Calculated properties

Task: estimate the LDA result for La6Mn2InGaS14 in P3 (spin polarisation off) (remark: doubtful: it includes the strain energy of another functional's geometry).
Answer: energy relative to the ferromagnetic start 683.1 meV per Mn atom

Task: estimate the PBEsol result for TiSn2O6 in P-31c.
Answer: volume 11 Å³/atom

Task: estimate the r2SCAN+rVV10 result for IrCo2 in P-3m1 (+2.4% (0001) biaxial strain).
Answer: magnetic moment 0.0 μB/atom

Q: What does TPSS give for IrRh2Pt12 in I4/m?
A: The volume is 15 Å³/atom.

Task: estimate the LDA result for NbCo in P2/m.
Answer: density of states within about 0.2 eV of the Fermi level 1.182 states/eV per atom

Q: What does PET-OMat-S (machine-learned potential) give for HfZrNbN2 in R3m?
A: The shear modulus (Hill average) is 104.6 GPa, the Young's modulus (Hill average) is 268.9 GPa, the elastic constant C11 is 360.9 GPa, the elastic constant C12 is 113.1 GPa, the elastic constant C13 is 145.3 GPa and the elastic constant C33 is 351.5 GPa.

Q: What does HSE06 give for quartz (SiO2) in P3_221?
A: The electron effective mass is 0.51 m_e.
Experimentally, SiO2 (amorphous) has an electron mass of 0.5 m_e (film, tunnelling effective mass, thermally grown thin oxide, Fowler-Nordheim tunnelling).

Task: estimate the BEEF-vdW result for AuIn3As2S2 in P-4m2.
Answer: volume 28 Å³/atom

Q: What does SG4 give for Zr2NbSi2 in P4/mbm (-3.6% uniaxial strain along [110], other dimensions held)?
A: The calculated band gap is 0.0 eV.

Q: What does PBEsol give for CrAu3 in Pm-3m (FM configuration)?
A: The density of states within about 0.4 eV of the Fermi level is 0.486 states/eV per atom, the spin polarisation near the Fermi level is 16.22 % and the largest spin moment on one atom is 3.682 μB.

Q: What does HSE06 give for CaLaY2Te4 in P2/m?
A: The calculated band gap is 0.0 eV.

Q: What does r2SCAN give for BaBiLiSSe2 in Cmcm?
A: The electron effective mass is 0.30 m_e.

Task: estimate the r2SCAN result for Fe2CoPdNi4 in P4/mmm.
Answer: lowest optical phonon at the zone centre (negative if imaginary) 139.7 cm⁻¹

Task: estimate the rSCAN result for NbSi in F-43m (remark: doubtful: it includes the strain energy of another functional's geometry).
Answer: energy relative to the Cmmm structure 1204 meV/atom

Task: estimate the rev-vdW-DF2 result for Ni4BiSn2Sb in I4/mmm.
Answer: density of states within about 0.2 eV of the Fermi level 0.651 states/eV per atom

Task: estimate the MACE-MPA-0 (machine-learned potential) result for CaLa2SiO6 in R-3.
Answer: volume 13 Å³/atom

Task: estimate the r2SCAN result for HfMoN2 in P-6m2.
Answer: lattice constant a 3.158 Å, lattice constant c 10.22 Å, density 11.38 g/cm³, mean distance to the nearest neighbour 2.192 Å, shortest distance from Mo to its first shell of neighbours 2.208 Å and longest distance from Mo to its first shell of neighbours 2.236 Å

Q: What does SevenNet-l3i5 (machine-learned potential) give for MnFeSi in Cm?
A: The volume is 11 Å³/atom.

Task: estimate the r2SCAN result for GaBSb2 in P-4m2.
Answer: bulk modulus 73 GPa

Task: estimate the r2SCAN result for Hf3Co2Ga3 in P-62m (on the lattice of Ti3Co2Ga3).
Answer: mean distance to the nearest neighbour 2.536 Å and mean distance from the Hf site to its 12 nearest neighbours 2.730 Å

Q: What does rVV10 give for C8H2Br4O4 in C2/m?
A: The formation energy is -0.5 eV/atom.

Q: What does PBEsol give for Cs2Sr2PAs in P4mm?
A: The elastic constant C33 is 34.88 GPa, the elastic constant C44 is 4.25 GPa, the Poisson's ratio (Hill average) is 0.309, the longitudinal speed of sound in a polycrystal is 2.824 km/s, the transverse speed of sound in a polycrystal is 1.483 km/s and the elastic Debye temperature is 146.0 K.

Task: estimate the r2SCAN result for MgZnC in P4222.
Answer: formation energy 0.3 eV/atom

Task: estimate the LDA result for C22H10Cl4N2 in P-1.
Answer: electron effective mass 2.69 m_e

Task: estimate the LDA result for Hf2FeIn in P4/mmm (remark: doubtful: it relaxed to a cell whose proportions differ from the given one's by over 8%).
Answer: magnetic moment 0.0 μB/atom

Q: What does MACE-MPA-0 (machine-learned potential) give for MnFe6Al5 in Cmmm?
A: The volume is 12 Å³/atom.

Task: estimate the PBEsol result for SnGe4Te5 in Cm (+1% uniaxial strain along [100]).
Answer: calculated band gap 0.4 eV

Task: estimate the PET-OMat-S (machine-learned potential) result for Ti2Ta3Si4 in P2_1/c.
Answer: volume 16 Å³/atom

Task: estimate the SevenNet-0 (machine-learned potential) result for CuAgHgSnTe4 in I-4 (under biaxial strain of +2.25% in the (001) plane, other dimensions fixed).
Answer: energy relative to the unstrained cell 8.535 meV/atom and mean in-plane stress, positive in tension 1.738 GPa

Task: estimate the SevenNet-l3i5 (machine-learned potential) result for Sc4Ta2O11 in P-1.
Answer: shear modulus (Hill average) 65.52 GPa, Young's modulus (Hill average) 173.8 GPa, Poisson's ratio (Hill average) 0.326, longitudinal speed of sound in a polycrystal 6.434 km/s, transverse speed of sound in a polycrystal 3.267 km/s and elastic Debye temperature 484.1 K

Task: estimate the HSE06+D3(BJ) result for C3H3IO2 in Cmce (at 1.5 gigapascals).
Answer: calculated band gap 3.4 eV

Q: What does PBEsol give for Na6PO5Br in F-43m?
A: The bulk modulus is 43 GPa.